Simulation summary

TiCl4 adsorbed on a bare MgO(100) slab, associative (non-dissociative) adsorption at 0.71 nm⁻² by r2SCAN+rVV10 (remark: a bond of the surface opens) => shortest bond from adsorbate Cl to surface Mg 2.65 Å, shortest bond from adsorbate Ti to surface O 1.77 Å, largest change in Ti-Cl bond length on adsorption 0.145 Å